Formula, Space group, Theory, Calculated density [g cm⁻³], Energy above the convex hull of competing phases [meV atom⁻¹], Cohesive energy of the solid [eV/atom], Fermi-level density of states [per eV per atom]
Pb5Bi21MnThTe20Se4S4, Cm, r2SCAN+rVV10, 7.85, 61, 3.10, 0.06
VTc2As, #225, r2SCAN+rVV10, 9.88, 85, 5.61, 0.33